formula	symmetry	case	method	remark	result
pristine GaAs(110)	-	surface As atom (bonded to 3 Ga, and to C of the adsorbate; 0.5 Å below the adsorbate-free surface's top heavy atom) beside intact adsorbed hexafluorobutadiene, coverage 0.74 per nm²	r2SCAN ΔSCF on r2SCAN+rVV10 geometries	its lab check passed, but had no case like this	ΔBE(As 3d5/2) vs. the substrate peak 0.75 eV; As 3d5/2 BE shift from the substrate line (initial-state part only) 0.38 eV; final-state relaxation term in BE(As 3d5/2) − BE(substrate As 3d5/2) 0.37 eV
Zr adatom at a close-packed W(110) step	-	-	transition-state theory on PBEsol with r2SCAN+rVV10's prefactor	the same calculation in r2SCAN+rVV10 missed its lab check on barriers	hopping rate per path along the step edge, at its foot, at 25 °C 240 s⁻¹; hopping rate per path along the step edge, at its foot, at 100 °C 25000 s⁻¹; hopping rate per path along the step edge, at its foot, at 250 °C 4.8e+06 s⁻¹; hopping rate per path along the step edge, at its foot, at 400 °C 9e+07 s⁻¹
ZnS(110) (B3 structure) with a partially dissociated H2S layer (1:1 with surface Zn, one-third present as SH + H)	-	band of the S-H stretch of weakly hydrogen-bonded SH bonded to three Zn (one mode per cell) at the reacting site after the step S-H* + HfCl4 → S-HfCl3* + HCl, 1.2 nm² cell	PBEsol	the product may have lower forms	average bond length for the stretching mode 1.389 Å
hydrogenated amorphous silicon carbide (SiC:H) with 42% H (modelled as Si40C44H60)	-	reaction Si-CH3 + CH3OH → Si-OCH3 + CH4 of one molecule with one Si-CH3 bond, lowest found in a search over such bonds	r2SCAN+rVV10	this method missed its lab check on reaction energies; the glass is a bond-switching model	E_products − E_reactants (free molecule and empty glass as reactants, byproduct removed to the gas phase) -1.48 eV
BN	F-43m	Be on B's site next to interstitial H, charge -1, spin 1/2, about C3v symmetry, nucleus: N with 4 B at 1.55 to 1.57 Å, 3.19 Å from the atom with the most spin, mean of 3 alike	HSE06	this charge is never the stable one	¹⁴N principal hyperfine coupling constant (smallest in magnitude) 6.49 MHz; ¹⁴N principal hyperfine coupling constant (middle by magnitude) 6.51 MHz; A(¹⁴N) principal value (largest in magnitude) 7.95 MHz; core-polarization contribution to the ¹⁴N isotropic hyperfine coupling constant -0.25 MHz
Ge(100)-(2×1) surface made up of H–Ge–Ge–SH dimers with all SH groups on one side of the row	-	band of the torsion of SH bonded to Ge (one mode per cell) at the reacting site before the step S-H* + HfCl4 → S-HfCl3* + HCl, 1.3 nm² cell	PBEsol	not checked against measurements	IIR per cell (E ⊥ surface) 2.5 km/mol
aminated monoclinic HfO2(001), with 3.8 bridging NH2 and 3.8 bridging OH per nm²	-	C atom (in C5HF6O2; bonded to 3 F and C; one of 2 alike) of reacted hexafluoroacetylacetone (enol) (split into C5HF6O2 (on Hf) and H (on O)), coverage 0.95 per nm²	r2SCAN on r2SCAN+rVV10 geometries	the surface is metastable, as it has a lower form; other products may be lower; less sure, as electrons probably drifted into a level that the hole pulls down	q_Bader(C) with the core hole (hole charge included) 0.91 e; change in adsorbate Bader electron population from the ground state to the core-hole state (overestimates electron transfer) 0.11
the aqueous cleavage of the Si-Si bond of Si(SiH3)(OH)2-SiH3 (a cluster model of silicon) by HF	-	2 further explicit waters, etchant at 1 mol/L, associative path	LC-ωPBE-D3(BJ)/SMD//B3LYP-D4	this method missed its lab check; the change with temperature is unreliable	log10 of the per-bond transition state theory rate in s⁻¹ at 80 °C in 1 M etchant -3.4
reaction SiCl4* → SiCl3* + Cl* on Ni-terminated δ-Ni2Si(100) (axes b < a < c) precovered with 13.4 Si per nm²	-	1.05 nm² cell	r2SCAN+rVV10//rev-vdW-DF2	not checked against measurements; the surface itself rearranges	ΔrE for separately adsorbed species -1.98 eV
ordered inverse spinel SnZn2O4	P4_122	boron substituting for tin, with the pure elements as reservoirs	HSE06	not converged with the cell's size; not checked against measurements	formation energy E_f of the defect with charge +3 for a Fermi level at the top of the valence band -1.35 eV
an N vacancy near the interface of Si3N4 on GaN(1-100)	-	1.3 Å into the amorphous Si3N4 from interface 2, at a site bonded to 3 Si	HSE06	one site in one model; not converged with the cell's size; this method missed its lab check	Hubbard U of the defect level, U_eff, with q = 0 as the middle charge state -0.64 eV
amorphous In-Ga-O with In:Ga = 1:1	-	In atom (bonded to 6 O at 2.09 to 2.35 Å), defect-free, quenched sample 7	r2SCAN	such values missed their lab check, which had only other elements; a learned potential made the glass	C_Q (e²qQ/h) of ¹¹⁵In -198 MHz; EFG asymmetry parameter η 0.19
Al-doped tetragonal (P42/nmc) ZrO2 with Al on 12.5% of cation sites and compensating vacancies on 3.12% of O sites	-	clamped to the polar phase's (001) plane at 0% biaxial strain, in its own lowest orientation, one quasi-random Zr28Al4O62 cell	r2SCAN+rVV10	the tetragonal cell is distorted, and is tetragonal only on average	cell volume per cation 33.45 Å3; mean of the two in-plane normal stresses (positive in tension) 2.5 GPa
NiSi2	Fm-3m	fluorite-type structure, in shear on (111) along [11-2], other stresses relaxed	r2SCAN	-	volumetric strain at a shear strain of 1.4% 0.0 %; volumetric strain at a shear strain of 3.5% 0.0 %; volumetric strain at a shear strain of 7% 0.0 %; volumetric strain at a shear strain of 10.5% 0.0 %; volumetric strain at a shear strain of 14% 0.3 %; volumetric strain at a shear strain of 17.5% 0.8 %
YAG (Y3Al5O12)	Ia-3d	Pb on Al's site, on the 16a site with 6 O neighbours at a mean 1.92 Å	DD-RSH-CAM	spin-orbit coupling matters here, and is left out; the host's gap may be too wide; this method missed its lab check	E(−/+) - E_VBM 5.08 eV; E_CBM - E(−/+) 3.00 eV
amorphous silicon oxycarbide with 9% C and no H (modelled as Si42C10O64)	-	reaction Si-C + H2S → Si-SH + H-C of one molecule with one Si-C bond, at one 1.89 Å bond picked as typical, with the attacked Si bonded to 2 O and 2 C, and the leaving C to 4 Si at angles of 82°, 112° and 120° to the bond	r2SCAN+rVV10	this method missed its lab check on reaction energies; the glass is a bond-switching model	net reaction energy E_rxn (reference: molecule in vacuum and empty glass matrix, negative values favorable) 1.50 eV
bare MgO(100) surface	-	one impact of a neutral 50 eV Ar atom, incident along the normal, aimed at a point 0.1 Å from the highest Mg atom, on a line that passes 0.10 Å from Mg at the top and 0.09 Å from O 2.1 Å below the top, slab at 0 K, depths below the host's highest atom, negative above it	r2SCAN molecular dynamics	one trajectory, not a mean	projectile–nearest-atom separation at 0.8 fs 4.06 Å; projectile–nearest-atom separation at 5 fs 3.41 Å; projectile–nearest-atom separation at 9.2 fs 2.76 Å; projectile–nearest-atom separation at 13.4 fs 2.11 Å; projectile–nearest-atom separation at 17.7 fs 1.51 Å; projectile–nearest-atom separation at 20.8 fs 1.35 Å
(001)-oriented monoclinic HfO2 between (001)-oriented Ti3AlC electrodes	-	Al atom (bonded to 1 O at 1.90 Å and 5 Ti at 2.76 to 3.14 Å; 2.7 Å from the defect's centre; in the electrode's outer plane) at a Ti vacancy (in the electrode's outer plane) in a stack	PBEsol ΔSCF on r2SCAN geometries	atoms' shifts narrowly missed their lab check; one small model of the interface; atoms move off their sites; the stack's own moments are left out; the frozen core made Al's shifts 12% off in test molecules	ΔEB(Al 2p) relative to the electrode-interior average without the defect 0.85 eV; Al 2p initial-state shift with respect to the average binding energy in the electrode interior of the defect-free stack 0.90 eV; screening contribution to the Al 2p binding-energy shift, referenced to the average inside the electrode of the defect-free stack -0.05 eV
CH3CH(CH3)OH* dissociation to CH3CH(CH2)OH* + H* on CO/Ir(111) with 7.8 CO species/nm²	-	1.03 nm² cell	rev-vdW-DF2	the layer rearranges into a higher form than its reference, and a lower one may exist	breaking C-H bond distance at the TS 1.50 Å; TS imaginary mode frequency with a frozen slab (absolute value) 830 cm-1; Q_ads^TS (Bader, net) 0.18 e; zero-point energy correction to the forward activation energy -0.12 eV
Sn(NMe2)4 adsorbed on bare β-Si3N4(0001)	-	coverage 0.67 per nm², intact	r2SCAN+rVV10	the surface is metastable, as it has a lower form	shortest bond from adsorbate Sn to surface N 2.14 Å; shortest bond from adsorbate N to surface Si 1.84 Å; shortest bond from adsorbate H to surface Si 1.66 Å; maximum change in Sn–N bond length upon adsorption 0.302 Å; maximum change in C–H bond length upon adsorption 0.144 Å; maximum change in C–N bond length upon adsorption -0.084 Å
α-cristobalite SiO2(101) with 4.9 F per nm²	-	N atom (bonded to 2 C and Si) of intact adsorbed SiMe2(NMe2)2, coverage 0.61 per nm²	r2SCAN ΔSCF on r2SCAN+rVV10 geometries	not checked against measurements	N 1s binding energy shift relative to N bonded to 2 C and one Si in gas-phase SiMe2(NMe2)2 1.22 eV; N 1s BE shift (initial-state only, vs. N bound to 2 C and Si in (Me2N)2SiMe2 gas) 1.75 eV; ΔE_final(N 1s) (screening part of the BE shift, vs N bonded to 2 C and Si in gas-phase SiMe2(NMe2)2) -0.53 eV
2H-AlN	-	carbon substituting for nitrogen complexed with a vacant aluminum site, net spin 0 μB at charge +2 and 1 μB at charge +1	DD-r2SCAN	it has rearranged away from the named sites; the same atoms are lower as another defect; one charge is never the lowest (negative U); an unsure charge correction; other motions may carry the capture; such barriers missed their lab check, and real ones can be far lower	Marcus barrier for electron capture in charge state +2 1.00 eV
diamond cubic Si	-	substitutional gold complexed with substitutional nitrogen, net spin 2 μB at charge 0 and 1 μB at charge -1	HSE06	the spin is unsure	offset ΔQ of the potential energy curve minima for charge states 0 and -1 2.45 amu^½ Å; maximum ionic displacement between the 0 and -1 charge states 0.13 Å
pre-reactive complex for the protonolysis reaction GeH(OH)3 + H2O → Ge(OH)4 + H2 in the gas phase	-	singlet	ωB97X-D3(BJ)	-	r(Ge–H) of the scissile bond 1.52 Å; MBO(Ge–H) for the bond broken during the reaction 0.95; r(H–O) of the scissile bond 0.98 Å; MBO(H–O) for the bond broken during the reaction 0.97; Ge–O separation for the bond created by the reaction 3.46 Å; Mayer bond order (MBO) of the Ge–O bond created during the reaction 0.03